Computed values

titanium (Ti) (R-3m, no. 166)
functional: GFN1-xTB (tight binding)
total energy with respect to the P6/mmm structure: -155.9 meV/atom

tungsten(VI) sulfide (WS3) (P4/nmm, no. 129)
functional: PET-OMat-S (machine-learned potential)
total energy with respect to the P6/mmm structure: -31.96 meV/atom